Simulation summary

α-cristobalite SiO2(101) surface with 4.9 single silanol groups per nm², band of the Hf-O stretch of OH bonded to Hf (the 3rd highest in wavenumber of 3 such; 2 modes per cell) at the reacting site before the step Hf-O-H* + SiCl4 → Hf-O-SiCl3* + HCl (earlier: HfCl4 binds at O-H and loses Cl as HCl, then H2O replaces the grafted group's Cl with OH, releasing HCl (three times)), cell area 1.6 nm² by rev-vdW-DF2 -> bond length averaged over the stretching bonds 2.024 angstrom
β-Si3N4(0001) with 6.0 NH2 and 6.0 NH per nm², band of the antisymmetric N-H stretch of weakly hydrogen-bonded NH2 bonded to Si (7 modes per cell) at the reacting site before the step N-H* + MoCl5 → N-MoCl4* + HCl, 1.5 nm² cell by r2SCAN+rVV10 -> bond length averaged over the stretching bonds 1.011 angstrom, axial component of the bond's Cartesian interatomic force constant 41.8 eV/Å², H-bond contact distance between H and N 2.24 angstrom
hydroxylated m-HfO2(-111) with 2.3 terminal and 2.3 bridging OH groups per nm², band of the O-H stretch of OH bonded to Hf (one mode per cell) at the reacting site before the step O-H* + WF6 → O-WF5* + HF, cell area 1.3 nm² by r2SCAN+rVV10 -> bond length averaged over the stretching bonds 0.961 angstrom, axial component of the bond's Cartesian interatomic force constant 49.7 eV/Å²
clean Ru(0001), band of the Si-C stretch of CH3 bonded to Si (mixed with the rock of CH3 bonded to Ru and Si; one mode per cell) at the reacting site before the step Cl* + SiMe3* → SiMe3Cl (earlier: SiMe3Cl dissociates at its bond to Cl), cell area 1.0 nm² by rev-vdW-DF2 -> bond length averaged over the stretching bonds 1.900 angstrom